DFT results

compound, symmetry, system, theory, energy relative to the unstrained structure [meV/atom], mean in-plane stress (negative in compression) [GPa]
tetragonal Nb₇Mo, "P4/mmm, No. 123", +0.75% biaxial strain parallel to (110), GFN1-xTB (tight binding), 1.211, 1.224